Compound	Symmetry	Case	Theory	Strain normal to the (001) plane [%]
VNi$_6$Bi	P4/mmm, No. 123	-3% biaxial strain in the (001) plane	DFT (r2SCAN)	3.588
Cr$_4$Ru	I4/m, No. 87	+1% biaxial strain in the (001) plane	DFT (r2SCAN)	-0.755
GaAl$_3$N$_4$	P$\bar{4}$m2, No. 115	-3.6% biaxial strain in the (001) plane	DFT (r2SCAN)	3.624
MgPt$_2$In	I4/mmm, No. 139	+1.5% biaxial strain in the (001) plane	DFT (r2SCAN)	-1.750
Si$_4$C$_3$Ge	Pmm2, No. 25	+1% biaxial strain in the (001) plane	DFT (r2SCAN)	-0.689
Pb$_5$C$_4$Ge	I$\bar{4}$m2, No. 119	-0.5% biaxial strain in the (001) plane	DFT (r2SCAN)	0.495
Rb$_4$SSe	P4/mmm, No. 123	+0.5% biaxial strain in the (001) plane	DFT (r2SCAN)	-0.377
Mg$_3$BN$_3$	P4/mmm, No. 123	+1% biaxial strain in the (001) plane	DFT (r2SCAN)	-0.351
Hf$_4$RhZn	P4/mmm, No. 123	+3% biaxial strain in the (001) plane	DFT (r2SCAN)	-3.295
YRu2GeSi	I4mm	+2% biaxial strain in the (001) plane	DFT (r2SCAN)	-1.621
LuZrTi$_2$P$_2$	I4mm, No. 107	-1.5% biaxial strain in the (001) plane	DFT (r2SCAN)	0.842
YZn2Ge	P4/mmm	+0.8% biaxial strain in the (001) plane	DFT (r2SCAN)	-0.441
K$_2$HgSnSe$_4$	I$\bar{4}$2m, No. 121	+1.5% biaxial strain in the (001) plane	hybrid DFT (HSE06)	-0.282
Sc2GaN3	I4/mmm	+1% biaxial strain in the (001) plane	hybrid DFT (HSE06)	-0.758
Mg$_4$SeTe$_3$	I$\bar{4}$2m, No. 121	+0.8% biaxial strain in the (001) plane	DFT (r2SCAN)	-1.089
MgCdPt$_2$In$_2$	P$\bar{4}$m2, No. 115	-2% biaxial strain in the (001) plane	DFT (r2SCAN)	2.638
AgIn$_2$PSe$_2$	I$\bar{4}$m2, No. 119	-1% biaxial strain in the (001) plane	hybrid DFT (HSE06)	1.231
Tl2ICl	Amm2	+0.5% biaxial strain in the (001) plane	rVV10	-0.230
Na2CsNbO4	I-42m	-3% biaxial strain in the (001) plane	DFT (r2SCAN)	3.594